DFT results

formula; space group; experiment; functional; electron-phonon resistivity at 300 K [μΩ·cm]
Ni3Si; Pm-3m; resistivity = 93 μΩ cm (293 K); r2SCAN; 36
cubic Na1 Pd2; Fd3̄m; -; PBEsol; 10
rhombohedral NiTe (nickel(II) telluride); R3̄m; -; PBEsol; 18
L12 NbZn₃; -; -; PBEsol; 11
tetragonal Na1 Sn1 Zn1; P4/nmm; -; PBEsol; 31
hexagonal Ca1 Tl2; P6₃/mmc; -; r2SCAN; 46
tetragonal C2 Sc1 Ta1; P4/mmm; -; PBEsol; 21
cubic Cu1 In1 Lu1 Zn1; F4̄3m; -; r2SCAN; 10
tetragonal N4 Nb3; I4̄m2; -; r2SCAN; 150
tetragonal Ga1 La1 Zn3; I4mm; -; r2SCAN; 17
hexagonal Hg2 Yb1; P6/mmm; -; PBEsol; 23
tetragonal Al2 Ga1 Li4 Zn1; P4̄m2; -; PBEsol; 8
rhombohedral Al4 Li1 Ni2; R3̄m; -; r2SCAN; 6
rhombohedral Hf1 La1 N2; R3̄m; -; r2SCAN; 22
orthorhombic Ca1 H1 Si1; Cmcm; -; r2SCAN; 31
tetragonal In4 Li1 Pt2; P4/mmm; -; PBEsol; 7
tetragonal B1 C2 Sc2; I4/mmm; -; PBEsol; 18
tetragonal Au3 K1 Lu2; P4/mmm; -; PBEsol; 37
tetragonal Ge1 Po1 Ti1; P4/nmm; -; PBEsol; 22
orthorhombic Al3 La1 Ni2; Cmcm; -; r2SCAN; 23
orthorhombic Ge1 Li4 Rh1; Immm; -; r2SCAN; 16
trigonal Al2 Ge2 Y1; P3̄m1; -; PBEsol; 17
Rh2P; Fm-3m; -; r2SCAN; 4
cubic Ca2 H6 Rh1; Fm3̄m; -; PBEsol; 16
cubic Li2 Mg1 Sn1; Fm3̄m; -; PBEsol; 18
tetragonal As1 Si1 Te2 Zr2; P4̄m2; -; r2SCAN; 18
tetragonal K1 Sb2 Zn2; I4/mmm; -; PBEsol; 40
hexagonal Ni2 Zn1 Zr1; P6₃/mmc; -; r2SCAN; 20
hexagonal Si1 Sr1 Zn1; P6₃/mmc; -; r2SCAN; 76
YRh3C; Pm-3m; -; PBEsol; 24
hexagonal Pb1 S2 Ta1; P6₃/mmc; -; PBEsol; 18
ThMo2B6; Immm; -; r2SCAN; 16